Calculations on LiBiTi2O6 [P4mm, No. 99] with r2SCAN yield an E_f of -2.7 eV atom⁻¹.